Simulation summary

crystal, symmetry, system, functional, remark, result
CaFeGe2O6, C2/c, "(001) surface, 5.2 Å film", DFT (PBEsol), -, largest local magnetic moment (spin contribution) 3.324 μ_B
3R beta-CuCNS, "R3m, #160", "Sn at the Cu position, 1 in every 8 substituted", r²SCAN+rVV10, "doubtful: differences from other cells or methods may come from unequal k-meshes, smearings or other settings", largest local magnetic moment (spin contribution) 0.115 μ_B
Mn-Bi compound Mn₂Bi₃, "R3̄c, #167", "(101̄1) slab, slab thickness = 8.5 Å", HSE12, -, largest local magnetic moment (spin contribution) 4.588 μ_B
VPt₃Se₅Te₃, "P3m1, #156", -, HSE06+D3(BJ), -, largest local magnetic moment (spin contribution) 2.114 μ_B
Cr2GaN, R3m, "(11-20) surface, 8.5 Å film", HSE06 hybrid DFT, "doubtful: differences from other cells or methods may come from unequal k-meshes, smearings or other settings", largest local magnetic moment (spin contribution) 2.574 μ_B
Fe₂MnGeN, "I4/mcm, #140", -, HSE06 hybrid DFT, "doubtful: the run may have ended in a false, metastable or unconverged electronic or spin state", largest local magnetic moment (spin contribution) 3.478 μ_B
SrCoAsO₆, "P312, #149", -, PBEsol+SOC, -, largest local magnetic moment (spin contribution) 1.162 μ_B; maximum on-site orbital magnetic moment (absolute value) 0.056 μ_B
KHoS2, R-3m, "(11-20) surface, 8.0 Å film", DFT (PBEsol), not the ground state, largest local magnetic moment (spin contribution) 3.793 μ_B